Simulation summary

Tm$_{3}$PbB (Pm$\bar{3}$m) was studied in PET-OMat-S (machine-learned potential), where its shear modulus (Hill average) equals 56.50 GPa, its Young's modulus (Hill average) equals 131.9 GPa, its elastic constant C11 equals 155.8 GPa, its elastic constant C12 equals 21.20 GPa, its elastic constant C44 equals 50.25 GPa and its Poisson's ratio (Hill average) equals 0.167.
Within EAM (force field), PtPdCu$_{3}$ (Imm2) is found to have a shear modulus (Hill average) of 38.51 GPa, a Young's modulus (Hill average) of 105.4 GPa, a Poisson's ratio (Hill average) of 0.369, a longitudinal speed of sound in a polycrystal of 3.817 km/s, a transverse speed of sound in a polycrystal of 1.741 km/s and an elastic Debye temperature of 249.3 K.